Calculated properties

## BaCu(CO₃)₂ in #2
r2SCAN shifted to the HSE06 gap results
RI at 589 nm (43° from the c axis): 1.57
refractive index n at 27° from [010] (λ = 589 nm): 1.73
RI at 589 nm (vibration direction 13° from a): 1.82

## Eu₂Mg₃H₁₀ in #12
r2SCAN + SOC results
spin-only magnetisation: 0.99 T

## BaIrAs₂ in #63
DFT-r2SCAN results
Ba-5d N(EF) per eV per Ba atom: 0.21
Ir-5d N(EF) per eV per Ir atom: 0.44
As-4s N(EF) per eV per As atom: 0.023
As-4p N(EF) per eV per As atom: 0.30

## Lu2Sc3S6 in C2/m
DFT-r2SCAN results
average Bader charge of Lu: 1.85 e
average Bader charge of Sc: 1.71 e
average Bader charge of S: -1.47 e

## IrBr₂Cl₆ in #15
r2SCAN+rVV10 results
cell volume per atom: 26.4 Å3/atom

## AuZn₂Ga in #11
DFT-r2SCAN results
imaginary part of the interband dielectric function at 3 eV: 13
imaginary part of the interband dielectric function at 5 eV: 3.5

## Li₂MgCdBi₂ in #115
r2SCAN+rVV10 results
density-of-states mass of conduction electrons: 0.027 m0
Nc at 300 K: 1.1e+17 cm^-3
gap to the next-higher conduction band: 0.90 eV
hole effective mass mh*: 0.31 m0
valence band DOS mass: 0.80 m0
valence-band effective DOS at 300 K: 1.8e+19 cm^-3

## La₂PtGe in #11
DFT-r2SCAN results
remark: metallic, and in good metals electrons carry most of the heat
bulk-to-shear modulus ratio: 2.67
longitudinal wave velocity: 3.57 km/s
transverse sound velocity: 1.79 km/s
mean acoustic wave velocity: 2.00 km/s
Debye temperature TD: 199 K
κ_min: 0.44 W/(m·K)

## Sc2CuIn3 in Pmm2
DFT-r2SCAN results
cell volume per atom: 20.9 Å3/atom

## Ta₂NbIr₃ in #74
DFT-r2SCAN results
free-carrier plasma energy without interband screening: 3.89 eV
lowest bare plasma energy over all polarisations: 3.04 eV
lowest plasmon excitation energy: 14.51 eV
solar absorptance at zero transmittance: 41 %
fraction of daylight transmitted by a 10-nm-thick film: 18 %
hyperbolic window width: 0.00 eV

## MgCoSb in #166
DFT-r2SCAN results
dNN(Co–Sb): 2.60 Å
dNN(Mg–Co): 2.64 Å

## Cs2NaHgCl5 in Cmc21
r2SCAN+rVV10 results
computed direct band gap with SOC: 3.00 eV

## HfCuAl in #44
DFT-r2SCAN results
hyperbolic window width: 0.00 eV
mean imaginary part of the interband dielectric function from 800 to 2500 nm: 28

## SbOF₃ in #74
r2SCAN+rVV10 results
number of electrons in occupied 2p states per F atom: 5.5
normalized first moment of the occupied F 2p projected density of states about the VBM: -3.29 eV

## Li2BaZn2Si2 in R-3m
DFT-r2SCAN results
average Bader charge of Li: 0.86 e
average Bader charge of Ba: 1.25 e
average Bader charge of Zn: -0.22 e
average Bader charge of Si: -1.26 e

## Rb₂TiSb₂Se₆ in #12
r2SCAN+rVV10 results
cell volume per atom: 30.2 Å3/atom

## C₁₀H₂₀I₂Si₂ in #2
r2SCAN+rVV10 results
heat of formation: -0.12 eV/atom

## Ca₄GaSn₃ in #25
DFT-r2SCAN results
L*: 74
CIELAB a*: -4
color parameter b*: -1
C* value in CIELAB color space: 5

## LaAg3S3 in R-3
r2SCAN shifted to the HSE06 gap results
ordinary refractive index at 589 nm: 2.80
real part of the refractive index for E ∥ c at 589 nm: 2.87

## Ir₂Zn in #164
DFT-r2SCAN results
heat of formation: -0.09 eV/atom

## La₂Pt₅Cu₅ in #47
DFT-r2SCAN results
optical absorption per unit volume of a small spherical particle in water between 400 and 700 nm: 15 μm²/μm³
optical absorption per unit volume of a small spherical particle in water between 700 and 1350 nm: 4.2 μm²/μm³

## NaCuIn2Te4 in I-4
r2SCAN + SOC results
SO split-off energy: 0.52 eV
SOC-induced valence-band spin splitting: 5 meV
valence-band linear Rashba/Dresselhaus spin-splitting coefficient: 0.20 eV Å
conduction-band spin splitting: 0.00 meV
spin-splitting parameter α of the conduction band: 0.06 eV Å

## C17H14BrFO2S in P-1
r2SCAN+rVV10 shifted to the HSE06 gap results
static refractive index n(0): 1.83
high-frequency dielectric constant: 3.34
refractive index at a wavelength of 589 nm: 1.88
static electronic birefringence: 0.208
birefringence at a wavelength of 589 nm: 0.235
constringence: 21

## Rh3Au2Bi8 in Cmmm
r2SCAN+rVV10 results
real part ε1 of the complex permittivity for 633 nm light: -4.4
ε″(633 nm): 24